MgCu2-type ZrZn2, -3% uniaxial strain along [001] by PBEsol → phonon resistivity ρph perpendicular to c at T = 300 K 70.07 μΩ cm, 300 K lattice-scattering resistivity along c 71.87 μΩ cm, electron MFP at 300 K 1.644 nm
wurtzite CuCl by PBE+D3(BJ) → directionally averaged hole effective mass (harmonic mean) 0.783 mₑ [experimental value: CuCl (F-43m): hole mass = 2 m_e]
NiCu2Al in F-43m, no. 216 by EAM (force field) → GH 28.17 GPa, Hill-averaged Young's modulus 77.86 GPa, elastic stiffness constant C11 115.9 GPa, elastic stiffness constant C12 106.7 GPa, elastic stiffness constant C44 73.27 GPa, νH 0.382
rock-salt CaTe in Fm-3m, no. 225 by PBE → directionally averaged hole effective mass (harmonic mean) 0.322 mₑ
zinc-blende SiGe in F-43m, no. 216, -0.5% biaxial strain in the (001) plane by HSE06 → theoretical band gap 1.1 eV [experimental value: Si0.5Ge0.5 (alloy, amorphous): optical gap = 1.43 eV (film, hydrogenated a-Si,Ge:H, about 50 at.% Ge, magnetron sputtered, Tauc plot)]
ZnCdTe2 in P-4m2, no. 115 by PET-OMAD-S (machine-learned potential) → V/N 31 A^3/atom
AlBN2 in P-4m2, no. 115 by PBEsol → V/N 8 A^3/atom
Nb2CN in P-6m2, no. 187 by r2SCAN → DOS near EF (about ±0.2 eV) 0.401 states/eV per atom
Li2AuGe in F-43m, no. 216 by PET-OMAD-S (machine-learned potential) → GH 30.76 GPa, Hill-averaged Young's modulus 80.53 GPa, elastic stiffness constant C11 82.79 GPa, elastic stiffness constant C12 64.15 GPa, elastic stiffness constant C44 64.41 GPa, νH 0.309
wurtzite GaN in P63mc, -2% uniaxial strain along [0001] by PBEsol → lattice constant a 3.195 angstrom, unit-cell edge length c 5.080 angstrom, calculated density 6.194 g/cm³, mean distance to the closest neighbouring atom 1.935 angstrom, shortest Ga nearest-neighbour distance 1.935 angstrom, longest center-to-vertex distance in the Ga coordination polyhedron 1.941 angstrom [experimental value: unstrained GaN (P63mc): density = 6.1 g/cm³ (298 K); unstrained GaN (wurtzite, P63mc): a = 3.189, c = 5.185 Å (298 K)]
MoAl2 in P4/mmm, no. 123 by WC → DOS near EF (about ±0.2 eV) 0.497 states/eV per atom, average Fermi velocity 4.211 10⁵ m/s
InAlSb2 in P-4m2, on the lattice of GaAlSb2 by vdW-DF-cx → theoretical smallest direct gap 1.071 eV
akimotoite (MgSiO3) in R-3, at 12 GPa by BLYP → theoretical band gap 6.9 eV [experimental value: MgSiO3 (enstatite, Pbca) at ambient pressure: band gap = 8.8 eV (300 K, normal-incidence specular reflectance)]
Cd4TeSe3 in Cm, no. 8 by LDA (remark: doubtful: it includes the strain energy of another functional's geometry) → mixing energy relative to CdSe and CdTe in the P63mc structure 12.40 meV per atom
MgAl2GeN4 in I-4 by PET-OMAD-S (machine-learned potential) → lowest optical-branch frequency at the BZ center (negative for an imaginary mode) 258.1 cm^-1, lattice thermal conductivity at 300 K, averaged over x, y and z 80.01 W/mK, lattice contribution to the thermal conductivity normal to the c axis at 300 K 82.65 W/mK, lattice thermal conductivity parallel to c (300 K) 74.73 W/mK, average κL at 300 K (isotopically pure) 90.97 W/mK
KH in Fm-3m, no. 225 by PBE → theoretical smallest direct gap 3.433 eV